Within r2SCAN, an H atom (neighbours Zn at 1.58 Å (which has 2 O), Zn at 2.07 Å (5 O); nearest O at 2.47 and 2.55 Å) at an O vacancy holding one H (charge -1; as H on metal; the missing O was bonded to 1 In and 3 Zn; nearest metals Zn at 1.3 Å, In at 2.0 Å, Zn at 2.1 Å, Zn at 2.3 Å and Zn at 3.1 Å) in amorphous In-Zn-O with In:Zn = 1:3 (remark: such values missed their lab check, which had only other elements; a learned potential made the glass; it may ionize in a larger cell; metals trap two of the electrons, and in HSE06 such forms are almost never as stable as charge +1) is found to have a ²H NMR quadrupolar coupling parameter C_Q of 0.058 MHz and a quadrupolar asymmetry parameter η$_Q$ of 0.12.